Calculated properties

gaseous Cd2Br4 in the saturated vapor over solid CdBr2, structure: layered, space group: P63mc, formula units per primitive cell: 2 | rev-vdW-DF2 (remark: this method missed its lab check on differences between like compounds; melting and decomposition are ignored; this functional's sublimation energies depend on the pseudopotentials) | vapour-phase mole fraction at the temperature where the vapour pressure reaches 1 Torr 0.0028
gaseous InC6H13O3 in the saturated vapor over solid In2(C4H7O3)2(Me)4 (C4H7O3 has SMILES COC(=O)C(C)[O-]), molecular crystal, space group P1, 1 formula unit per primitive cell | rev-vdW-DF2 (remark: this method missed its lab check on differences between like compounds; melting and decomposition are ignored; this method overstates metal-organics' vapor pressures, on average over tenfold; a very soft mode may overstate the entropy and pressure; this functional's sublimation energies depend on the pseudopotentials) | vapour-phase mole fraction at the temperature where the vapour pressure reaches 1 Torr 2.5e-05